Calculated properties

compound	symmetry	case	theory	volume [A^3/atom]
tetragonal FeGa2Te4	P-42m, no. 111	under an applied pressure of 6 GPa	MACE-MPA-0 (machine-learned potential)	27.2